{"compound": "In2PAs", "space_group": "Pm", "system": "Pm order with 44% unlike pairs", "method": "GFN1-xTB (tight binding)", "Debye temperature ΘD from the average sound velocity [K]": 212.5}